DFT results

formula, case, method, remark, mean Born effective charge Z*aa of Hf [e], average Z*bb(Hf) [e], average c-axis Born charge of hafnium [e], mean Born effective charge Z*aa of O [e], average Z*bb(O) [e], average c-axis Born charge of oxygen [e]
Ruddlesden-Popper Sr5Ti4O13 supercell (2 f.u.) in which Hf replaces 1 of the Ti atoms, "relaxed to zero stress, space group C2, axes of the undistorted Ruddlesden-Popper cell, a ≤ b", PBEsol on r²SCAN+rVV10 geometries, not checked against measurements, 6.42, 6.43, 6.16, -3.08, -3.08, -2.95